Calculated properties

Q: What does r2SCAN meta-GGA give for BaHfSe4Sr [Pm] (remark: doubtful: the cell and its end members may not have kept one structure)?
A: The enthalpy of mixing ΔH_mix from the P21/m end members Ba2HfSe4 and Sr2HfSe4 is 11.38 meV atom⁻¹.